compound  symmetry  case  method  result  experiment
BaCu$_{2}$O$_{10}$PtSr$_{2}$Y$_{2}$  C2/m, #12  -  r2SCAN+U  density 6.47 g/cc; formation energy ΔE$_{cp}$ relative to the most competing phases 42 meV per atom  -
AsS$_{2}$  C2/m, #12  -  r2SCAN+rVV10  density 3.58 g/cc; formation energy ΔE$_{cp}$ relative to the most competing phases 59 meV per atom; cohesive energy per atom 3.16 eV per atom  -
Ni$_{2}$O$_{5}$Sr$_{3}$  Immm, #71  -  r2SCAN+U+rVV10  density 5.70 g/cc; formation energy ΔE$_{cp}$ relative to the most competing phases 96 meV per atom  -
CuNbZr  P4/nmm, #129  -  r2SCAN  density 7.83 g/cc; formation energy ΔE$_{cp}$ relative to the most competing phases 33 meV per atom; cohesive energy per atom 5.40 eV per atom; Fermi-level density of states 0.84 per eV per atom  -
MgPd6Cu2  P42/mnm  -  r2SCAN  density 10.21 g/cc; formation energy ΔE$_{cp}$ relative to the most competing phases 25 meV per atom; cohesive energy per atom 4.04 eV per atom; Fermi-level density of states 0.65 per eV per atom  -
AgCd$_{4}$Pt$_{2}$  R$\bar{3}$m, #166  -  r2SCAN  density 11.63 g/cc; formation energy ΔE$_{cp}$ relative to the most competing phases 24 meV per atom; cohesive energy per atom 2.94 eV per atom; Fermi-level density of states 0.33 per eV per atom  -
Al$_{4}$HfMg  F$\bar{4}$3m, #216  -  r2SCAN  density 4.90 g/cc; formation energy ΔE$_{cp}$ relative to the most competing phases 101 meV per atom; cohesive energy per atom 3.94 eV per atom; Fermi-level density of states 0.73 per eV per atom  -
MoSc$_{2}$  P2$_{1}$/m, #11  spin polarisation off  r2SCAN  density 4.98 g/cc; cohesive energy per atom 4.37 eV per atom; Fermi-level density of states 1.142 per eV per atom  -
Cu2ZnSnTe3Se  Cm  -  r2SCAN  density 5.90 g/cc; cohesive energy per atom 3.05 eV per atom  -
Al$_{2}$SSe$_{2}$  Cc, #9  -  r2SCAN  density 3.32 g/cc; formation energy ΔE$_{cp}$ relative to the most competing phases 5 meV per atom; cohesive energy per atom 4.12 eV per atom  -
Ge$_{3}$IrLa  I4mm, #107  -  r2SCAN  density 9.12 g/cc; formation energy ΔE$_{cp}$ relative to the most competing phases -57 meV per atom; cohesive energy per atom 5.31 eV per atom; Fermi-level density of states 0.28 per eV per atom  -
Ag$_{2}$S$_{4}$W  I$\bar{4}$2m, #121  -  vdW-DF-cx  density 5.33 g/cc; formation energy ΔE$_{cp}$ relative to the most competing phases 145 meV per atom  -
HfNbInC  P-3m1  -  r2SCAN  density 9.92 g/cc; formation energy ΔE$_{cp}$ relative to the most competing phases 13 meV per atom; cohesive energy per atom 6.37 eV per atom; Fermi-level density of states 0.26 per eV per atom  -
Cs$_{3}$Mn$_{3}$O$_{16}$V$_{4}$  P$\bar{1}$, #2  -  r2SCAN+U  density 3.89 g/cc; formation energy ΔE$_{cp}$ relative to the most competing phases -18 meV per atom  -
cubic Dy6In2C  No. 225  -  r2SCAN  density 8.72 g/cc; formation energy ΔE$_{cp}$ relative to the most competing phases 1 meV per atom; Fermi-level density of states 0.83 per eV per atom  -
OsTaTi$_{4}$  P3m1, #156  -  r2SCAN  density 9.60 g/cc; formation energy ΔE$_{cp}$ relative to the most competing phases 72 meV per atom; cohesive energy per atom 6.03 eV per atom; Fermi-level density of states 0.81 per eV per atom  -
Ca$_{6}$MoO$_{8}$  Fm$\bar{3}$m, #225  -  r2SCAN  density 3.64 g/cc; formation energy ΔE$_{cp}$ relative to the most competing phases 35 meV per atom; cohesive energy per atom 5.72 eV per atom  -
galena (PbS)  -  -  r2SCAN+rVV10  density 7.58 g/cc; cohesive energy per atom 3.76 eV per atom  density 7.6 g/cm³ (galena), cohesive energy 574.2 kJ/mol (298.15 K, atomisation enthalpy at 298 K)
irarsite (AsIrS)  P2$_{1}$3, #198  -  r2SCAN  density 10.13 g/cc; formation energy ΔE$_{cp}$ relative to the most competing phases 6 meV per atom; cohesive energy per atom 5.00 eV per atom  AsIrS (pyrite-type derivative): density 10.23 g/cm³ (298 K, X-ray density)
Na2BaSnS4  I-42m  -  r2SCAN  density 3.35 g/cc; formation energy ΔE$_{cp}$ relative to the most competing phases 8 meV per atom; cohesive energy per atom 3.81 eV per atom  Na2BaSnS4 (tetragonal, I-42d): density 3.498 g/cm³ (single crystal, calculated from X-ray cell)
CuRhSnS4  P4122  -  r2SCAN  density 5.26 g/cc; formation energy ΔE$_{cp}$ relative to the most competing phases -81 meV per atom; cohesive energy per atom 4.09 eV per atom  -
CdRbTbTe$_{3}$  Cmcm, #63  -  r2SCAN+rVV10  density 5.82 g/cc; formation energy ΔE$_{cp}$ relative to the most competing phases 0 meV per atom  -
Al$_{2}$CaO$_{4}$  P2$_{1}$, #4  -  r2SCAN  density 2.94 g/cc; formation energy ΔE$_{cp}$ relative to the most competing phases 15 meV per atom; cohesive energy per atom 6.26 eV per atom  Al2CaO4 (P21/c): density 2.981 g/cm³ (298 K)
alpha-Si$_{4}$Zr$_{5}$  -  -  r2SCAN  density 5.67 g/cc; formation energy ΔE$_{cp}$ relative to the most competing phases 0 meV per atom; cohesive energy per atom 6.19 eV per atom; Fermi-level density of states 0.52 per eV per atom  density 5.682 g/cm³ (X-ray)
Tl2Zr(BO3)2  R-3m  -  optB86b-vdW  density 6.57 g/cc; formation energy ΔE$_{cp}$ relative to the most competing phases -1 meV per atom  -
Bi$_{2}$Fe$_{2}$H$_{2}$O$_{10}$Zn  P2$_{1}$/c, #14  -  r2SCAN+U  density 6.06 g/cc; formation energy ΔE$_{cp}$ relative to the most competing phases 173 meV per atom  -
BaIn$_{2}$Sb$_{4}$  Pmn2$_{1}$, #31  -  r2SCAN  density 5.28 g/cc; formation energy ΔE$_{cp}$ relative to the most competing phases 226 meV per atom; cohesive energy per atom 2.73 eV per atom; Fermi-level density of states 0.11 per eV per atom  BaIn2Sb4 (orthorhombic, Pnma): density 6.327 g/cm³ (calculated from lattice parameters)
LuN$_{2}$Nb  Pnma, #62  -  r2SCAN  density 10.17 g/cc; formation energy ΔE$_{cp}$ relative to the most competing phases 125 meV per atom; cohesive energy per atom 6.70 eV per atom; Fermi-level density of states 0.14 per eV per atom  -
CHf$_{3}$In  Pm$\bar{3}$m, #221  -  r2SCAN  density 12.07 g/cc; cohesive energy per atom 6.36 eV per atom; Fermi-level density of states 0.409 per eV per atom  -
As$_{2}$CuO$_{8}$Sr$_{2}$  C2/m, #12  -  r2SCAN+U  density 4.29 g/cc; formation energy ΔE$_{cp}$ relative to the most competing phases 3 meV per atom  -
Ce$_{4}$FN$_{3}$  Cmmm, #65  -  r2SCAN  density 7.81 g/cc; formation energy ΔE$_{cp}$ relative to the most competing phases 21 meV per atom; cohesive energy per atom 5.90 eV per atom; Fermi-level density of states 0.69 per eV per atom  -
monoclinic RbMoBr3Cl3  No. 8  -  r2SCAN+U+rVV10  density 3.46 g/cc; formation energy ΔE$_{cp}$ relative to the most competing phases 127 meV per atom  -